Computed values

HSE predicts that hexagonal zinc telluride ZnTe [P6_422] (at 8 GPa) has a lattice constant a of 4.132 Å, a lattice constant c of 9.424 Å, a density of 6.899 g/cm³, a mean distance to the nearest neighbour of 2.595 Å, a shortest distance from Zn to its first shell of neighbours of 2.595 Å and a longest distance from Zn to its first shell of neighbours of 2.595 Å. Experimentally, ZnTe (cubic, F-43m) at ambient pressure has a density of 5.51 g/cm³ (298 K).
r²SCAN predicts that Fr4AuBr3 [Cmmm] has a lattice constant a of 10.54 Å, a lattice constant b of 14.88 Å, a lattice constant c of 5.257 Å, a density of 5.354 g/cm³ and a mean distance to the nearest neighbour of 3.712 Å.